First-principles data

At the MACE-MPA-0 (machine-learned potential) level, intermetallic Mn₂Pt₃Ni₂ [Cm] shows a volume per atom of 14.1 A^3/atom.

At the MACE-MPA-0 (machine-learned potential) level, intermetallic Ir₃Pt₄Cu [P4/mmm] shows a c44 of 129.4 GPa, a Poisson's ratio from the Hill-averaged bulk and shear moduli of 0.325, a polycrystalline longitudinal sound velocity of 4.509 km/s, a transverse elastic wave velocity in the polycrystal of 2.296 km/s and a ΘD (elastic) of 312.6 K.

At the HSE06 level, MgPb₂ZnS₄ (magnesium lead zinc sulfide) [I4̄] shows a formation enthalpy of -0.75 eV/atom.

According to HSE06+D3(BJ), C₈H₆Se₂ [P2₁/c] has a formation enthalpy of 0.14 eV/atom.

At the HSE06 level, Ag₄AuCuNb₂Te₈ [I4̄m2] (pressure: 3 GPa) shows a length of lattice vector a of 8.790 Å, a cell parameter along the c axis of 11.97 Å, a theoretical density of 6.816 g/cm^3, an average nearest-neighbor distance ⟨dNN⟩ of 2.637 Å, a shortest Cu–neighbor distance in the first coordination shell of 2.540 Å and a distance from Cu to its farthest first-shell neighbor of 2.540 Å.

At the MACE-MPA-0 (machine-learned potential) level, SrTaB4 [P6/mmm] shows a volume per atom of 10.7 A^3/atom.

According to PBEsol, Cu₂HgSSe₃Si [Cm] has a volume per atom of 21.3 A^3/atom.

According to optB88-vdW, Ge₃SiSn₄ [R3m] has a density of states within about 0.2 eV of the Fermi energy of 0.106 states/eV per atom.

According to HSE06, Hg₂Mg₄SeTe₅ [Cm] has a calculated direct band gap of 1.516 eV.

At the rev-vdW-DF2 level, LaZnGa [Ima2] (remark: doubtful: it includes the strain energy of another functional's geometry) shows a formation enthalpy of -0.55 eV/atom.

According to WC, Sr₂Pd₄ZnSi₃ (strontium palladium zinc silicide) [P4̄m2] has a density of states within about 0.2 eV of the Fermi energy of 0.512 states/eV per atom.

At the r²SCAN+D3(BJ) level, gallium(II) sulfide [R3̄m] (-1.2% strain applied along the [112̄0] axis) shows a hole effective mass (harmonic mean over directions) of 0.462 m0, an energy difference ΔE with respect to the unstrained lattice of 1.165 meV/atom and a σ_uniaxial (tensile > 0) of -1.369 GPa.

At the BEEF-vdW level, intermetallic IrNi₃Au₆Al₂ [P3m1] shows a density of states within about 0.4 eV of the Fermi energy of 0.707 states/eV per atom.

According to LAK, BaYFe₂O₅ (barium yttrium iron oxide) [P4/mmm] (remark: not the ground state) has a density of states within about 0.2 eV of the Fermi energy of 0.129 states/eV per atom, a degree of spin polarisation around EF of -88.50 % and a largest local spin magnetic moment μ_spin of 3.965 Bohr magnetons.

According to HSE06, VZnGa2 [I-4m2] (remark: doubtful: it includes the strain energy of another functional's geometry) has a formation enthalpy of -0.14 eV/atom.

According to SCAN+rVV10, intermetallic Ag₄Mg₅Tl [P4/mmm] has a volume per atom of 18.4 A^3/atom.